DFT results

rock-salt PbPo, (001) face, 13.1 Å thin film; DFT (r2SCAN); electron affinity: 3.57 eV
AuBi2Y, (101)-oriented slab, film thickness ca. 8 Å, Miller indices {112} in the underlying tetragonal lattice, Sn substitution at the outermost Bi positions; DFT-PBEsol; vacuum work function: 4.37 eV
O7Sn2Sr3 in Cmcm, point defect Au_Sn, 1-in-4 replacement; r²SCAN-L (remark: doubtful); net μ_spin per cell: 0.375 μB; maximum atom-resolved spin moment: 0.156 μB
CoFeGe2Sc in I-4m2; PBEsol+DMFT; long-time d-shell moment in the paramagnet (maximum over sites): 0.317 μB; max. instantaneous d moment: 1.744 μB; quasiparticle mass renormalization: 1.323
NbPd14Sc in P4/mmm, point defect Pt_Pd (site 2 of 5), 1-in-28 replacement; DFT (r2SCAN); ΔE_sub: 0.03 eV
KNa4I5 in Immm, (100) surface, 4.6 Å film; HSE12; calculated band gap: 4.75 eV
HfS3 in P2_1/m, point defect Bi_S (site 3 of 3), 1-in-24 replacement; DD-RSH-CAM; calculated gap between the highest occupied and lowest unoccupied levels: 0.781 eV; net μ_spin per cell: 1 μB; maximum atom-resolved spin moment: 0.291 μB
PdPtSeTe3 in P3m1, nanosheet, 2-layer-thick film; r²SCAN+D3(BJ); electronic density of states near the Fermi level (within about 0.2 eV): 0.450 states/eV per atom
InAl3P3As in Pmm2, C substituting for P (site 3 of 3), 1 in 12; WC (remark: doubtful: it includes the strain energy of another functional's geometry); ΔE_sub: 2.54 eV
C3FeLa3 in Cmcm, (001) face, 8.2 Å thin film; PET-OMat-S (machine-learned potential); E_surf: 0.68 J/m²
ordered Sb2S1.5Se0.5Te in R3m, point defect I_S (site 2 of 3), I doping level: 4.76%; rVV10; calculated widest band gap in the vicinity of the Fermi level: 0.398 eV; calculated gap between the highest occupied and lowest unoccupied levels: 0.000 eV
IrSi3Y in I4mm, (100) face, 4.2 Å thin film; r²SCAN+SOC (remark: doubtful: it includes the strain energy of another functional's geometry); E_surf: 1.43 J/m²